Calculated properties

At the r2SCAN level, the complex formed by Mg at the Si position and Be at the Si position in 4H-SiC [P6<sub>3</sub>mc, #186] (both defect sites at hexagonal (h) Si positions, net magnetization 2 μB in charge state 0 and 1 μB in charge state -1, with charge state -1 in a metastable structure) (remark: the spin is unsure; from an extrapolated curve; such barriers missed their lab check, and real ones can be far lower) shows a classical capture barrier from the configuration-coordinate curves (hole capture at charge -1) of 0.07 eV.

At the DD-r²SCAN level, C at the O position in monoclinic ZrO<sub>2</sub> (O site, CN = 3 (Zr), d<sub>avg</sub> = 2.09 Å, M = 0 μB (q = +4), 1 μB (q = +3)) (remark: it has rearranged away from the named sites; such barriers missed their lab check, and real ones can be far lower) shows a classical capture barrier from the configuration-coordinate curves (electron capture at charge +4) of 0.98 eV and a Marcus capture barrier (electron capture at charge +4) of 0.64 eV.

At the DD-r²SCAN level, the complex formed by a Li interstitial and Ti at the Hf position in baddeleyite-type HfO<sub>2</sub> (spin magnetic moments of 1 and 0 μB in charge states +2 and +1, respectively) (remark: the same atoms are lower as another defect; the host also self-traps holes; from an extrapolated curve; such barriers missed their lab check, and real ones can be far lower) shows a classical capture barrier from the configuration-coordinate curves (hole capture at charge +1) of 0.05 eV and a Marcus capture barrier (hole capture at charge +1) of 0.06 eV.

According to r2SCAN, F on O's site next to interstitial H in HfZrO4 [Pc] (on the O site with 1 Hf + 2 Zr neighbours at a mean 2.11 Å, net spin 0 μB at charge 0 and 1 μB at charge -1) (remark: one charge is never the lowest (negative U); from an extrapolated curve; such barriers missed their lab check, and real ones can be far lower) has a classical capture barrier from the configuration-coordinate curves (electron capture at charge 0) of 0.14 eV and a Marcus capture barrier (electron capture at charge 0) of 0.15 eV.

At the HSE06 level, the complex formed by a Cu interstitial and C at the O position in alpha-quartz SiO<sub>2</sub> (N↑ − N↓ equivalent to 1 μB at q = -2 and 0 μB at q = -3, higher-lying local minimum at q = -2) (remark: one charge is never the lowest (negative U); an unsure charge correction; such barriers missed their lab check, and real ones can be far lower) shows a classical capture barrier from the configuration-coordinate curves (electron capture at charge -2) of 0.14 eV and a Marcus capture barrier (electron capture at charge -2) of 0.18 eV.

At the DD-r²SCAN level, Cr at the B position in zincblende BN (spin magnetic moments of 2 and 3 μB in charge states +1 and 0, respectively) (remark: such barriers missed their lab check, and real ones can be far lower) shows a classical capture barrier from the configuration-coordinate curves (hole capture at charge 0) of 2.44 eV and a Marcus capture barrier (hole capture at charge 0) of 2.00 eV.

At the HSE06 level, Tc at the In position in bixbyite In<sub>2</sub>O<sub>3</sub> (on In bonded to 6 O at 2.18 Å on average, magnetization 2 μB per cell at charge +2 and 3 μB per cell at charge +1, not the lowest-energy form at charge +2) (remark: such barriers missed their lab check, and real ones can be far lower) shows a classical capture barrier from the configuration-coordinate curves (electron capture at charge +2) of 0.16 eV and a Marcus capture barrier (electron capture at charge +2) of 0.19 eV.

According to r2SCAN, Ga on Si's site next to interstitial Cr in diamond cubic Si [Fd-3m] (net spin 4 μB at charge +1 and 5 μB at charge 0) (remark: from an extrapolated curve; such barriers missed their lab check, and real ones can be far lower) has a classical capture barrier from the configuration-coordinate curves (electron capture at charge +1) of 1.86 eV and a classical capture barrier from the configuration-coordinate curves (hole capture at charge 0) of 0.02 eV.

At the DD-r²SCAN level, the complex formed by a Ga monovacancy and Zn at the Ga position in GaAs (spin magnetic moments of 0 and 1 μB in charge states -2 and -3, respectively) (remark: the same atoms are lower as another defect; the spin is unsure; a lower electronic state was found; the pair isn't bound at some charges; one vibration describes it poorly; such barriers missed their lab check, and real ones can be far lower) shows a classical capture barrier from the configuration-coordinate curves (electron capture at charge -2) of 0.01 eV.

According to HISS, a W interstitial in sapphire (Al<sub>2</sub>O<sub>3</sub>) (spin magnetic moments of 1 and 0 μB in charge states -1 and -2, respectively) (remark: one charge is never the lowest (negative U); such barriers missed their lab check, and real ones can be far lower) has a classical capture barrier from the configuration-coordinate curves (electron capture at charge -1) of 0.11 eV and a Marcus capture barrier (electron capture at charge -1) of 0.10 eV.

According to DD-r²SCAN, the complex formed by a substitutional In atom and a substitutional Ga atom in Ge (spin magnetic moments of 0 and 1 μB in charge states 0 and -1, respectively) (remark: the pair isn't bound at some charges; from an extrapolated curve; such barriers missed their lab check, and real ones can be far lower) has a classical capture barrier from the configuration-coordinate curves (electron capture at charge 0) of 0.37 eV, a Marcus capture barrier (electron capture at charge 0) of 0.81 eV, a classical capture barrier from the configuration-coordinate curves (hole capture at charge -1) of 0.00 eV and a Marcus capture barrier (hole capture at charge -1) of 0.00 eV.

At the DD-r²SCAN level, Mg at the Ge position in hexagonal GeO<sub>2</sub> (spin magnetic moments of 1 and 0 μB in charge states -1 and -2, respectively) (remark: the carrier changes its orbital on the way; such barriers missed their lab check, and real ones can be far lower) shows a classical capture barrier from the configuration-coordinate curves (electron capture at charge -1) of 0.69 eV, a Marcus capture barrier (electron capture at charge -1) of 0.85 eV and a Marcus capture barrier (hole capture at charge -2) of 1.39 eV.

At the DD-r²SCAN level, Se at the O position in β-Ga<sub>2</sub>O<sub>3</sub> [C2/m, #12] (O site, CN = 4 (Ga), d<sub>avg</sub> = 2.01 Å, M = 0 μB (q = +6), 1 μB (q = +5)) (remark: it has rearranged away from the named sites; one charge is never the lowest (negative U); an unsure charge correction; the host also self-traps holes; such barriers missed their lab check, and real ones can be far lower) shows a classical capture barrier from the configuration-coordinate curves (hole capture at charge +5) of 0.03 eV.

At the r2SCAN level, Re at the Al position in AlN (N↑ − N↓ equivalent to 0 μB at q = 0 and 1 μB at q = -1, higher-lying local minimum at q = -1) (remark: such barriers missed their lab check, and real ones can be far lower) shows a classical capture barrier from the configuration-coordinate curves (electron capture at charge 0) of 0.01 eV and a Marcus capture barrier (electron capture at charge 0) of 0.01 eV.

At the DD-r²SCAN level, the complex formed by a Ga monovacancy and Ge at the Ga position in GaN (spin magnetic moments of 1 and 0 μB in charge states -1 and -2, respectively) (remark: such barriers missed their lab check, and real ones can be far lower) shows a classical capture barrier from the configuration-coordinate curves (electron capture at charge -1) of 0.23 eV, a Marcus capture barrier (electron capture at charge -1) of 0.29 eV and a Marcus capture barrier (hole capture at charge -2) of 0.90 eV.

According to DD-r²SCAN, Mn at the Ti position in rutile TiO<sub>2</sub> [P4<sub>2</sub>/mnm, #136] (spin magnetic moments of 4 and 5 μB in charge states -1 and -2, respectively) (remark: depends on the cell's size; from an extrapolated curve; such barriers missed their lab check, and real ones can be far lower) has a classical capture barrier from the configuration-coordinate curves (electron capture at charge -1) of 0.00 eV and a Marcus capture barrier (electron capture at charge -1) of 0.00 eV.

According to HSE06, a vacancy of O in wurtzite BeO [P63mc] (net spin 0 μB at charge -2 and 1 μB at charge -3) (remark: a lower electronic state was found; one charge is never the lowest (negative U); one vibration describes it poorly; such barriers missed their lab check, and real ones can be far lower) has a classical capture barrier from the configuration-coordinate curves (electron capture at charge -2) of 0.16 eV and a Marcus capture barrier (electron capture at charge -2) of 0.18 eV.